Simulation summary

According to rev-vdW-DF2, a Sc_Ti center in ZrTiSe4 (space group P2/m) (1 out of 4) has a D(E) averaged from about 0.4 eV below to about 0.4 eV above E_F of 0.217 states/eV per atom. At the HSE06 hybrid DFT level, a neutral Zn_Ti center (site 2 of 4) in Ti9ZnIn2 (space group P4/mmm) (24-site supercell) shows a D(E) averaged from about 0.4 eV below to about 0.4 eV above E_F of 0.840 states/eV per atom. At the rVV10 level, IrCo2Cu2Al5 (space group C2/m) shows a D(E) averaged from about 0.4 eV below to about 0.4 eV above E_F of 0.470 states/eV per atom. At the DFT (PBEsol) level, Pd3Au2In2Sn (space group R3m) shows a D(E) averaged from about 0.4 eV below to about 0.4 eV above E_F of 0.369 states/eV per atom. At the DFT (PBEsol) level, a Ca_Ba center (next to 8 As and 6 Pd) in Ba2Pd3As3 (space group Immm) (1 out of 8) shows a D(E) averaged from about 0.4 eV below to about 0.4 eV above E_F of 0.380 states/eV per atom. At the HSE06 hybrid DFT level, a neutral Ge vacancy in Ag2HgGeS2Te2 (space group Fmm2) (32-atom cell) shows a D(E) averaged from about 0.4 eV below to about 0.4 eV above E_F of 0.299 states/eV per atom. At the r2SCAN meta-GGA level, a neutral Ge_Ti center (4-fold site) in Ti3Ge2 (space group P4/mbm) (30-site supercell) shows a D(E) averaged from about 0.4 eV below to about 0.4 eV above E_F of 0.663 states/eV per atom. At the DFT (PBEsol) level, a Ni_Ag center (site 1 of 3) in PdAu2Ag5 (space group Pbam) (doped with 10% nickel) shows a D(E) averaged from about 0.4 eV below to about 0.4 eV above E_F of 0.439 states/eV per atom. At the DFT (PBEsol) level, a Ti_Hf center (15-fold site) in Hf5Ge3 (space group P6_3/mcm) (1 out of 20) shows a D(E) averaged from about 0.4 eV below to about 0.4 eV above E_F of 0.523 states/eV per atom. At the r2SCAN meta-GGA level, an O_N center in Mn2PdN (space group C2/m) (1 out of 8) shows a D(E) averaged from about 0.4 eV below to about 0.4 eV above E_F of 0.382 states/eV per atom, an electron spin polarization in an energy window around E_F of -1.61 %, a total magnetization of the cell of 0.549 μB and a highest spin magnetic moment among all atomic sites of 3.819 μB. According to r²SCAN+D3(BJ), a S_O center (site 5 of 7) in LaTi3O7 (space group P2_1/m) (1 out of 28) (remark: doubtful: the average over energy may be far from the value at the Fermi level itself, and can even change the other way) has a D(E) averaged from about 0.4 eV below to about 0.4 eV above E_F of 0.297 states/eV per atom. According to DFT (PBEsol), a neutral Pt-on-Zn antisite in La3Pt2NiZn3 (space group P-62m) (27-atom cell) has a D(E) averaged from about 0.4 eV below to about 0.4 eV above E_F of 0.635 states/eV per atom. According to HSE06 hybrid DFT, a neutral Al-on-Zn antisite (site 1 of 3) in Sr2Zn4InAl3 (space group P-4m2) (30-atom cell) has a D(E) averaged from about 0.4 eV below to about 0.4 eV above E_F of 0.301 states/eV per atom. According to r2SCAN meta-GGA, a Ni_Ru center in VMnRuZn (space group F-43m) (1 out of 8) (remark: doubtful) has a D(E) averaged from about 0.4 eV below to about 0.4 eV above E_F of 0.635 states/eV per atom, an electron spin polarization in an energy window around E_F of -34.06 %, a total magnetization of the cell of 15.99 μB and a highest spin magnetic moment among all atomic sites of 3.415 μB. According to HSE06 hybrid DFT, Rh substituting for V in paramontroseite VO2 (space group Pnma) (1 in 8) (remark: doubtful: the cell isn't fully relaxed) has a D(E) averaged from about 0.4 eV below to about 0.4 eV above E_F of 0.001 states/eV per atom, a total magnetization of the cell of 6 μB and a highest spin magnetic moment among all atomic sites of 0.888 μB. According to DFT-LDA, Co2Al5 (space group P63/mmc) (remark: doubtful: the average over energy may be far from the value at the Fermi level itself, and can even change the other way) has a D(E) averaged from about 0.4 eV below to about 0.4 eV above E_F of 0.280 states/eV per atom.